Task: estimate the DFT (r2SCAN) result for the (01$\bar{1}$2) Th$_2$COSe surface in P3m1, #156.
Answer: surface energy 1.0 J/m2

Task: estimate the DFT (r2SCAN) result for the (331) pyrochlore cadmium pyrotantalate surface.
Answer: surface energy 1.4 J/m2

Q: What does DFT (r2SCAN) give for the (100) Y$_3$MnFe$_2$C$_6$ surface in Amm2, #38?
A: The surface energy is 1.7 J/m2.

Q: What does DFT (r2SCAN) give for the (311) surface of TiW2Fe in Fm-3m?
A: The surface energy is 2.7 J/m2.